With BEEF-vdW, we obtain for the (11-20) facet of WMo₂CrN₄ (P-6m2, No. 187) (7.0 Å thick film) a workfunction of 4.63 eV.